Simulation summary

Compound; Space group; System; Method; Formation energy per atom [eV per atom]
LaGe3N5; P212121, no. 19; -; r2SCAN meta-GGA; -0.57
Sc3InSe4; C2/m, no. 12; no spin; r2SCAN+rVV10; -1.72
FeCrV2O8; P1, no. 1; -; r2SCAN+U; -2.14
Cu2FeGaS4; P2221, no. 17; -; r2SCAN meta-GGA; -0.62
tetragonal Pt2MnGa; -; -; r2SCAN meta-GGA; -0.70
TiGeMoO6; P42nm; -; r2SCAN+U; -2.39
Mn6Cu3Ga; C2, no. 5; -; r2SCAN meta-GGA; -0.07
Pt3GeSe5; Cm, no. 8; -; r2SCAN+rVV10; -0.47
Li3MgFe4As4; Pmm2, no. 25; -; r2SCAN meta-GGA; -0.47
Fe4Ru7CuSn4; P-43m; -; r2SCAN meta-GGA; -0.08
Ti5As2; P21/m, no. 11; -; r2SCAN+rVV10; -0.84
Ge2S4F; C2221, no. 20; -; r2SCAN+rVV10; -0.73
GaHfSbO6; P-31c, no. 163; -; r2SCAN+rVV10; -2.50
V2AlAs3; I4/mmm, no. 139; -; r2SCAN+rVV10; -0.39
Nb2Cr2Mn2Ga3C3; C2/c, no. 15; -; r2SCAN meta-GGA; -0.28
SnTaO4; C2/c; -; r2SCAN+rVV10; -2.58
Mo2Te3; R-3; -; r2SCAN+rVV10; -0.19
MgNb2N4; Cm; -; r2SCAN meta-GGA; -1.12
Al2IrO6; P-31m; -; r2SCAN+rVV10; -1.95
Nb2MnB2; P4/mbm, no. 127; -; DFT (PBEsol); -0.67
Fe5Co2Al7; C2/m, no. 12; -; r2SCAN meta-GGA; -0.26
Ti2Nb8Te3Se13; P3m1; -; r2SCAN meta-GGA; -1.04
Sc5C2; C2/m, no. 12; -; r2SCAN meta-GGA; -0.48
Ru2VO5; C2/c; -; r2SCAN+U; -1.57